Calculated properties

MnNiPd3 in Cmcm, no. 63 by DFT-r2SCAN -> unsigned quadrupole coupling constant (QCC) of Ni 22.4 MHz, highest zero-field quadrupole resonance frequency of the Ni nuclei 11.3 MHz
AgPtScO4 in Imma, no. 74 by DFT-r2SCAN -> linear pressure coefficient of Eg 3.8 meV/GPa, calculated volumetric deformation potential of the energy gap -0.54 eV, calculated volume deformation potential of the minimum direct band gap 0.97 eV, bulk modulus 141 GPa
Hf2Co12B7 in P-6, no. 174 by DFT-r2SCAN -> largest on-site spin moment (sphere-integrated) 0.91 μ_B
Mg2Ag2Ga in C2/m by DFT-r2SCAN -> formation energy -0.15 eV atom⁻¹
Bi13O20 in I23, no. 197 by DFT-r2SCAN -> bulk modulus K 57 GPa
La2NICl2 in C2/m, no. 12 by r2SCAN+rVV10 -> average Bader charge of La 1.93 e, average Bader charge of N -1.71 e, average Bader charge of I -0.66 e, average Bader charge of Cl -0.75 e
Na3BaSr2Sb2As in Amm2, no. 38 by DFT-HSE06 -> calculated minimum vertical gap between the valence and conduction bands 1.58 eV, calculated band gap including spin-orbit coupling 1.48 eV, calculated lowest direct bandgap including spin-orbit interaction 1.48 eV
Y2RhIrGe2 in Pmc21, no. 26 by DFT-r2SCAN -> interband contribution to ε2 at 0.5 eV 33, interband contribution to ε2 at 0.75 eV 27, interband contribution to ε2 at 1 eV 27, interband contribution to ε2 at 1.25 eV 24, interband contribution to ε2 at 1.5 eV 19, interband contribution to ε2 at 2 eV 13